DFT results

According to LAK on r2SCAN geometries, an O atom (bonded to 1 In, 1 Ga and 1 Zn; to 1 In, 1 Ga and 2 Zn without the defect; 1.90 Å from the defect) at an O vacancy (charge +2; the missing O was bonded to 1 In, 2 Ga and 1 Zn; nearest metals In at 2.4 Å, Ga at 2.5 Å, Zn at 2.5 Å, Ga at 2.7 Å and Ga at 3.3 Å) in reduced-density amorphous InGaZnO4 (ρ = 5.53 g cm⁻³) (remark: such values missed their lab check; a learned potential made the glass) has a ¹⁷O quadrupole coupling constant (C_Q) of 4.26 MHz.